DFT results

HISS run on O_i in a-In-Ga-O (In:Ga = 1:1) (remark: a learned potential made the glass; not checked against measurements, and a related check on crystals missed) finished: σ of ε(0/-2) over sites = 0.23 eV, standard deviation over sites of the (0/-2) transition level above the valence band maximum = 0.21 eV